Simulation summary

r2SCAN meta-GGA gives a (100)-oriented film of TiIrAu (approximately 13 Å thick, indexed in the ordered unit cell, with Ag on the outermost Au sites) a workfunction of 4.50 eV.
r2SCAN meta-GGA gives NbRu$_{3}$Co$_{2}$Al$_{4}$(110) surface in P4mm, tetragonal (6.4 Å slab) a workfunction of 4.70 eV.
r2SCAN meta-GGA gives Rh$_{2}$NiIn$_{3}$(10$\bar{1}$0) surface in P$\bar{3}$m1, trigonal (7.8 Å slab) a workfunction of 4.45 eV.
DFT (PBEsol) predicts that W$_{4}$Mo$_{4}$Cr(001) surface in Fmmm, orthorhombic (13.2 Å slab) has a workfunction of 4.72 eV.